Computed values

crystal, symmetry, system, method, remark, result
orthorhombic Mo6B3C, Amm2, -, vdW-DF, -, E_form -0.17 eV/atom
rhombohedral ScTaP2, R-3m, -, WC, -, D(E) averaged from about 0.2 eV below to about 0.2 eV above E_F 0.373 states/eV per atom; average Fermi velocity 5.175 10⁵ m/s
tetragonal Nb2MoZn, P4/mmm, -, BLYP, doubtful, average Fermi velocity 3.738 10⁵ m/s
rhombohedral Mg3ZnSTe3, R3m, -, HSE, -, cell volume per atom 29.6 Å^3/atom
hexagonal V2ZnN, P63/mmc, in the unit cell of Ti2ZnN, r²SCAN, -, calculated VBM–CBM gap 0.00 eV
monoclinic BeCdSn2SbAs3, Cm, -, r²SCAN, -, E_form -0.16 eV/atom
Ti3AlCN MAX phase, P-3m1, -, HISS, -, calculated VBM–CBM gap 0.00 eV
hexagonal LaGaAl, P-6m2, -, DFT-LDA, -, θ_D^el 362.3 K
trigonal Mg2Cd3HgSe6, P3m1, -, HISS+SOC, -, calculated minimum direct band gap 1.518 eV
rhombohedral SrCoF6, R-3m, uniaxial [1-100] strain of +1.5%, r²SCAN, -, maximum atom-resolved spin moment 3.471 μB; strain-induced change in total energy 0.484 meV/atom; longitudinal stress in uniaxial tension (+) or compression (−) 0.747 GPa
rhombohedral Y2SbTe, R-3m, -, SCAN, -, E_form -1.44 eV/atom
tetragonal Au2HgGeTe4, I-42m, -, GGA-PBEsol, -, K_0 53 GPa